Calculated properties

Compound, Case, Functional, Remark, Result
reaction CCCHCHCC* + O* → CCCHCCC* + OH* on the Mo(321) surface, -, optB88-vdW//rev-vdW-DF2, not checked against measurements, reaction energy (each species adsorbed separately) 0.88 eV
α-quartz SiO2(0001) with 9.7 geminal silanols per nm², "etch step (*O)SiCl3 + HCl(g) + H2O(g) → *OH + H2O(g) + SiCl4(g) (HCl breaking the last Si-O back bond, with H2O as the proton's relay; once the site has reacted with 1 HCl), 1.44 nm² cell", HSE06-D3(BJ)//r2SCAN+rVV10, not checked against measurements, "reaction energy (from the separated reactants to the separated products) 0.07 eV; reaction energy (from the separated reactants to the adsorbed products, before desorption) -0.60 eV; desorption energy of both gaseous products 0.67 eV"
dissociation of adsorbed CH₃C(C)NH₂ into adsorbed CH₂C(C)NH₂ and H on Co(0001), -, optB88-vdW//rev-vdW-DF2, not checked against measurements, reaction energy (each species adsorbed separately) 0.20 eV
"Rh(111) surface, no adsorbates or surface termination groups", "reaction NMe2* + H* → HNMe2 (ligand's removal by adsorbed hydrogen; following HNMe2 → NMe2* + H*), slab model with a 0.99 nm² lateral cell", rev-vdW-DF2//r2SCAN+rVV10, not checked against measurements; its electronic state is in doubt; r2SCAN+rVV10's magnetism here may be an artefact, "reaction energy (to the separated products) 1.27 eV; reaction energy (to the adsorbed products, before desorption) -0.12 eV; desorption energy of the gaseous product 1.39 eV"
"NO_ads → N_ads + O_ads on Al₃Sc(111), Al/Sc-terminated", -, rev-vdW-DF2, not checked against measurements, reaction energy (each species adsorbed separately) -3.55 eV
the reaction MoNCl* → MoN* + Cl* on Mo/N-terminated β-Mo2N(001), -, optB88-vdW//rev-vdW-DF2, this method puts whole depositions too far uphill, reaction energy (each species adsorbed separately) 0.60 eV
bare (111) face of copper, "reaction C4H4N* + H2O → pyrrole + OH* at a full inhibitor layer of pyrrole (bound by pyrrole → C4H4N* + ½ H2; 4.0 per nm²), 1.48 nm² of surface per supercell", optB88-vdW//r2SCAN+rVV10, r2SCAN+rVV10 missed its lab check on layers' densities and losses; other bonds change too, reaction energy (from the separated reactants to the separated products) 0.57 eV; desorption energy of the gaseous product 0.98 eV
RuO₃* → RuO₂* + O* on Ru(0001) already carrying 15.7 × 10¹⁴ Si adatoms/cm², slab area 1.02 × 10⁻¹⁴ cm² per cell, r2SCAN+rVV10//rev-vdW-DF2, this method puts whole depositions too far uphill; the surface itself rearranges; an adsorbed state may be short-lived; the layer is metastable, reaction energy (each species adsorbed separately) -1.05 eV